{"formula": "Zn(C2H5N5)(CO3)", "sg": "Pna2_1, #33", "xc": "r2SCAN+rVV10", "elastic shear modulus [GPa]": 8, "Young's modulus (Y) [GPa]": 22}